Calculated properties

Compound  Symmetry  Case  Theory  Remark  Result
interstitial Nb in amorphous Ru₇₂B₂₈  -  initially placed in the largest voids and relaxed, averaged over sites  r2SCAN  this method missed its lab check; a learned potential made the glass; other atoms move most in some hops; single hops understate the barrier to diffusion  barrier of the easiest single hop 2.40 eV
interstitial H near the interface of SiO2 on relaxed Si0.5Ge0.5(001)  -  1.0 Å deep in a-SiO₂ from interface 2, 1 Ge + 1 Si bonded in charge state +1, 1 Si bonded in charge state -1  r2SCAN  one site in one model; a metastable level in HSE06; the same calculation in HSE06 missed its lab check  transition level above valence band of Si0.5Ge0.5 (+1/0) 0.33 eV; transition level above valence band of Si0.5Ge0.5 (0/-1) 0.32 eV
hexagonal chromium disilicide (CrSi₂)  P6₂22, #180  C40 crystal, stretched in the [101̄0] direction, cell otherwise free to relax  RPBE  -  true tensile stress (at 15% tensile strain) 22.8 GPa; true tensile stress (at 16.2% tensile strain) 22.5 GPa; true tensile stress (at 17.5% tensile strain) 21.8 GPa
orthorhombic disilicon dinitride oxide (Si₂N₂O)  Cmc2₁, #36  defect pair of a F-on-O substitution and an O antisite on the N site, charge +1, spin 1/2, about C1 symmetry, nucleus: F with 1 Si at 1.66 Å, part of the defect, 2.15 Å from the atom with the most spin  HSE06  this charge is never the stable one; in a test radical the isotropic part was over 25% off the all-electron value  isotropic ¹⁹F hyperfine coupling a 970 MHz; axial ¹⁹F hyperfine coupling b (A∥ = a + 2b) 141 MHz
regular Si-O bond near the Al₂O₃/Si(001) interface  -  0.0 Å into the Si from interface 1, the upper (001) face of Si against Al2O3, total charge 0, reaction: Si-O + HF → Si-F + H-O  r2SCAN+rVV10  one path at one site in one model; not checked against measurements  energy of the initial state relative to the neutral site alone and HF in the gas -0.75 eV; energy of the transition state relative to the neutral site alone and HF in the gas 1.56 eV; energy of the final state relative to the neutral site alone and HF in the gas 0.59 eV
monoclinic gallium oxide  -  defect pair of a Ca-on-Ga substitution and a vacant O site, charge +3, spin 1, on the Ga site with 4 O at a mean 1.84 Å and the O site with 3 Ga at a mean 1.91 Å, about C1 symmetry, nucleus: Ca with 5 O at 2.09 to 2.50 Å, part of the defect, 2.37 Å from the atom with the most spin  PBEsol on HSE06 geometries  the isotropic part lacks core polarization  isotropic ⁴³Ca hyperfine coupling a 2.16 MHz; axial ⁴³Ca hyperfine coupling b (A∥ = a + 2b) 0.08 MHz
a-In₂O₃  -  reaction In-O + NH3 → In-NH2 + H-O of one molecule with one In-O bond, at one 2.24 Å bond picked as typical, with the attacked In bonded to 6 O, and the leaving O to 4 In at angles of 99°, 100° and 103° to the bond, with the molecule beside it, before it reacts  r2SCAN+rVV10  a learned potential made the glass; other bonds change too  distance from the attacked In to the leaving O 2.13 Å; distance from the attacked In to the molecule's N 2.93 Å; distance from the molecule's N to the transferred H 1.07 Å; distance from the leaving O to the transferred H 2.81 Å
amorphous oxide with a metal composition of In:Ga:Zn = 1:1:4  -  Zn atom (bonded to 4 O at 1.91 to 2.09 Å), quenched structure 5, no defects  LAK on r2SCAN geometries  such values missed their lab check; a learned potential made the glass  quadrupole coupling C_Q of ⁶⁷Zn 47.5 MHz
amorphous oxide with a metal composition of In:Ga:Zn = 5:1:3  -  Zn atom (neighbours O at 1.99, 2.07, 2.21 and 2.22 Å; H at 1.67 Å; nearest metal Zn at 3.06 Å; 1.67 Å from the defect) at an O vacancy holding one H (charge -1; as H on metal; the missing O was bonded to 2 In, 1 Ga and 1 Zn; nearest metals Ga at 1.8 Å, In at 2.1 Å, In at 2.2 Å, Zn at 2.2 Å and In at 3.5 Å)  HSE06 on r2SCAN geometries  such values missed their lab check; a learned potential made the glass; it may ionize in a larger cell; metals trap two of the electrons, and in HSE06 such forms are almost never as stable as charge +1; the sign means little, as η is near 1  quadrupole coupling C_Q of ⁶⁷Zn 9.4 MHz; field-gradient asymmetry η 0.96
GaMe3 adsorbed on InP(100)-(2×2), ending in P dimers with one H each  -  adsorbed as the whole molecule, 0.72 per square nanometre  HSE06-D3//r2SCAN+rVV10  not checked against measurements; at best metastable, as a reacted form is lower in r2SCAN+rVV10  adsorption energy (negative if bound) -1.10 eV
clean SrO-terminated tetragonal SrTiO₃(001) surface after substitution of 5.0 O nm⁻² by 2 F each  -  A = 1.21 nm² per surface cell  r2SCAN+rVV10  a rebuilt layer, which a real surface needn't reach  highest occupied level of the slab's upper half (relative to vacuum) -5.64 eV; lowest unoccupied level of the slab's upper half (relative to vacuum) -3.30 eV
interstitial O₂ in amorphous In-Zn-O (In:Zn = 1:3)  -  at a site beside a void where it rests at charge 0 as a triplet O2 molecule, with O bonded to Zn at 2.45 Å, In at 2.46 Å, and O bonded to Zn at 2.34 Å, Fermi level at the conduction band minimum, against O2 gas  r2SCAN  a learned potential made the glass; not checked against measurements, and a related check on crystals missed; without dispersion; one site in one model; in a larger cell the conduction band may take its electrons  formation energy (charge -2) 0.22 eV
cubic carbon (C)  Fd3̄m, #227  Si substituting for C at an undissociated 60° dislocation, Burgers vector 1/2⟨110⟩, line along ⟨110⟩, glide plane (111), core structure: glide set, with a 5/7 ring and its core atoms paired along the line, one defect per 10.1 Å of line  r2SCAN  -  distance from Si to its nearest atom (at the core, charge 0) 1.76 Å; Löwdin charge of Si (at the core, charge 0) 1.15 e; distance of its best site from the core's centre (charge 0) 1.7 Å; excess Voronoi volume of its best site in the clean core (charge 0) 23.7 %
Ta2N  P-31m  interstitial S, another low site, S next to 6 Ta and 1 N, host N displaced off the lattice sites, 2.07 Å from the nearest ideal Ta site  r2SCAN  -  shortest S-Ta distance 2.29 Å; shortest S-N distance 2.74 Å; distance of S from the nearest vacated N site 2.3 Å
monoclinic hafnium oxide  P2₁/c, #14  W in an interstitial position, μ_tot(q = 0) = 0 μB, μ_tot(q = -1) = 1 μB  DD-r2SCAN  the spin is unsure; a lower electronic state was found; from an extrapolated curve; such values missed their lab check  relaxation energy (charge -1, from the geometry of charge 0) 1.60 eV; Huang Rhys factor (charge -1, from the geometry of charge 0) 63
α-cristobalite SiO2(101) with 4.9 single silanols per nm²  -  Zr atom (in C9H24N3O3Zr; bonded to 3 N, and to 2 O of the surface) of the adsorbed product of the step O-Zr(NEtMe)3* + O3 → O-Zr(NEtMe)2(NMeCHMe-OOOH)* (earlier: Zr(NEtMe)4 binds at O-H and loses NEtMe as HNEtMe), coverage 0.61 per nm²  r2SCAN ΔSCF on r2SCAN+rVV10 geometries  its lab check passed, but had no case like this; its calibration, in a metal, may not carry over; the product may have lower forms; less sure for a transition metal in a compound  core-level Zr 3d5/2 binding energy (from the vacuum level of the adsorbate-free surface, calibrated to one measured line) 185.99 eV
W(110) with 0.9 F per nm² on its terrace  -  etch step *WOF + *F → WOF2(g) (the W is an adatom, and takes F from the terrace), 1.13 nm² cell  rev-vdW-DF2//r2SCAN+rVV10  not checked against measurements  reaction energy (to the adsorbed products, before desorption) 0.33 eV
Ti  P63/mmc  Ir migration by the interstitial mechanism  RPBE on r2SCAN geometries  not checked against measurements  solution energy at the highest saddle (against bulk Ir) 0.65 eV
alpha-arsenic triselenide  -  Li in an interstitial position  HSE06  the carriers may be the host's own; a lower state may be missing; a further charge may be stable; this method missed its lab check  only stable charge 1 e
the aqueous oxidation of the Al-N bond of Al(OH)2(H2O)-NH2 (a cluster model of AlN) by H2O2  -  3 further explicit waters, etchant at 1 mol/L, multistep oxidation  DLPNO-CCSD(T)/CBS//B3LYP-D4 plus ωB97M-V/SMD solvation  this method missed its lab check; includes the metal's uptake of water; the metal may hold too few waters  Gibbs energy of the reactant complex relative to the separated reactants (25 °C) 11.5 kJ/mol; Gibbs energy of the first transition state relative to the separated reactants (Al-O forms and 2 H transfers, 25 °C) 59.5 kJ/mol; Gibbs energy of the intermediate relative to the separated reactants (with the bond whole and a new group other than water on the metal, 25 °C) 26.7 kJ/mol; Gibbs energy of the second transition state relative to the separated reactants (N-O forms, Al-N breaks, O-O breaks and H transfer, 25 °C) 152.7 kJ/mol; Gibbs energy of the product complex relative to the separated reactants (25 °C) -84.1 kJ/mol
cubic Al1 Sc1  Pm3̄m, #221  Mn diffusion via vacancies, substitutional on the Al site, paired with an Al vacancy, chemical potentials limited by the elemental phases or spontaneous vacancy formation, competing compounds neglected  r2SCAN  this method missed its lab check; the whole cell distorts, so it may depend on the cell's size; an upper bound; diffusion in real samples may be far faster  activation energy of diffusion with equilibrium vacancies (Sc-rich) 3.23 eV; activation energy of diffusion with equilibrium vacancies (Al-rich) 4.22 eV
chlorinated α-Al₂O₃(0001) (5.1 nm⁻² terminal Cl, 5.1 nm⁻² bridging OH)  -  reaction O-H* + TiCl4 → O-TiCl3* + HCl (first ligand exchange), lateral cell size 1.37 nm²  transition-state theory on RPBE//r2SCAN+rVV10  r2SCAN+rVV10 missed its lab check on barriers  log10 of the rate of crossing the barrier in s⁻¹ (from the gas at 1 Torr, per free site, 100 °C) -39.8; log10 of the rate of crossing the barrier in s⁻¹ (from the gas at 1 Torr, per free site, 200 °C) -30.9; log10 of the rate of crossing the barrier in s⁻¹ (from the gas at 1 Torr, per free site, 300 °C) -25.0; log10 of the rate of crossing the barrier in s⁻¹ (from the gas at 1 Torr, per free site, 400 °C) -20.8
one O atom on free-standing monolayer h-BN with a four-atom hole (one N and its three neighbours)  -  -  HSE06-D3(BJ) on r2SCAN+rVV10 geometries  barely checked against measurements  binding energy (at its deepest site, against the free atom, positive if bound) 4.88 eV
cubic yttrium oxide  -  defect pair of a Ca-on-Y substitution and a vacant O site, charge 0, spin 1/2, on the Y site with 6 O at a mean 2.28 Å, about C1 symmetry, nucleus: O with 4 Y at 2.22 to 2.36 Å, 2.22 Å from the atom with the most spin  r2SCAN on HSE06 geometries  in a test radical the isotropic part was over 25% off the all-electron value  isotropic ¹⁷O hyperfine coupling a -13.4 MHz; axial ¹⁷O hyperfine coupling b (A∥ = a + 2b) -3.34 MHz